crystal & space group & system & theory & result \\
\hline
Ca2CrTaO6 & P21/c & (10-1) surface, ending in 2 O over O & r²SCAN+U & perpendicular relaxation of the outermost oxygen atoms away from the slab's central plane -0.22 Å \\
MgHg$_{3}$Te$_{4}$ & Pmn2$_{1}$ & (110) facet, outermost layer MgTe, subsurface HgTe & r²SCAN+rVV10 & perpendicular relaxation of the outermost magnesium atoms away from the slab's central plane -0.75 Å; perpendicular relaxation of the outermost tellurium atoms away from the slab's central plane 0.19 Å \\
As$_{2}$S$_{3}$O$_{12}$ & P2$_{1}$/c & (10$\bar{2}$) facet, outermost layer O, subsurface half a layer of O and O & r²SCAN+rVV10 & perpendicular relaxation of the outermost oxygen atoms away from the slab's central plane -0.28 Å \\
BaGaAlSe4 & P4/nbm & (100) surface, ending in 2 Se over BaGaAl & r²SCAN+rVV10 & perpendicular relaxation of the outermost selenium atoms away from the slab's central plane 0.02 Å \\
fcc gold & - & (110) facet, outermost layer half a layer of Au, subsurface Au & DFT-r2SCAN & perpendicular relaxation of the outermost gold atoms away from the slab's central plane -0.29 Å \\
Ca6NbO8 & Fm-3m & (110) surface, ending in half a plane of Ca over 2 O & DFT-r2SCAN & perpendicular relaxation of the outermost calcium atoms away from the slab's central plane -0.17 Å \\
Ca2NiWO6 & P21/c & (010) surface, ending in O over O & r²SCAN+U & perpendicular relaxation of the outermost oxygen atoms away from the slab's central plane -0.09 Å \\
Ba$_{2}$TiS$_{4}$ & Pnma & (001) facet, outermost layer Ba, subsurface 2 S & r²SCAN+rVV10 & perpendicular relaxation of the outermost barium atoms away from the slab's central plane -0.18 Å \\